compound & case & method & remark & result \\
\hline
clean (111) surface of rhodium & Cl atom (in Cl2Si; bonded to Si, and to Rh of the surface; one of 2 alike) of reacted Si2Cl6 (split into 2 × Cl2Si (on Rh) and 2 × Cl (on Rh)), coverage 1.01 per nm² & PBEsol ΔSCF on r²SCAN+rVV10 geometries & its lab check passed, but had no case like this; other products may be lower & Cl 2p3/2 core-electron binding energy (CEBE) from E$_F$ on a scale anchored to one measured line 198.82 eV \\
an isolated pair of neutral Mo and In atoms & lowest electronic state found, classical scattering by the repulsive part of the potential, by centre-of-mass energy & scalar-relativistic Hartree-Fock & not checked against measurements & σ$_m$ at 100 eV 5.42 Å²; σ$_m$ at 300 eV 3.31 Å²; σ$_m$ at 1000 eV 1.86 Å²; σ$_m$ at 3000 eV 1.01 Å² \\
unpassivated, adsorbate-free Si(001) surface, 2×1 & reaction GeH3CH3(g) → GeH2CH3* + H* (dissociative adsorption) at neighbouring atoms of two dimers in one row (bare Si and bare Si), 2.36 nm² cell & transition-state theory on HSE06-D3(BJ)//r²SCAN+rVV10 & r2SCAN+rVV10 missed its lab check on barriers & log10(k/s⁻¹) from the adsorbed state at 800 °C 10.3; log10(k/s⁻¹) from the adsorbed state at 1000 °C 10.6 \\
amorphous Si$_3$N$_4$ film surface with NH$_2$ and NH site densities of 4.3 and 4.3 nm⁻², respectively & reaction RuCpEt(CO)2 → RuC9H10O2* (in which the surface's Si-N bond parts; RuCpEt(CO)2 = dicarbonyl(cyclopentadienyl)(ethyl)ruthenium) at a full inhibitor layer of acetic acid (bound by AcOH + NH2* → C2H3O2* + NH3; 4.3 per nm²), 1.16 nm² cell, gas at 10 Pa & transition-state theory on rev-vdW-DF2//r²SCAN+rVV10 & not checked against measurements; its edge-sharing tetrahedra may be unusually reactive; one patch of a glass that a learned potential made; the slab has a lower form; with estimated vibrations & Arrhenius activation energy at 250 °C, relative to the adsorbed state 1.71 eV; log10 of the rate constant from the adsorbed state in s⁻¹ at 250 °C -6.1; log10 of the rate constant of the reverse reaction in s⁻¹ at 250 °C -0.2; base-10 logarithm of the per-site forward rate in s⁻¹ at 250 °C, assuming no reverse reaction -14.0 \\